Formula; Symmetry; Theory; Wavelength of the dip in reflectivity [nm]; Reflectivity at the dip wavelength [%]
Sn₂Nb₃Ti₂; C2/m, #12; r2SCAN; 410; 48
Sc3PdGa3Ge2; P-62m; r2SCAN; 520; 50
Ga₂Y; P6/mmm, #191; r2SCAN; 430; 42
MgZr6In; P4/mmm; r2SCAN; 420; 50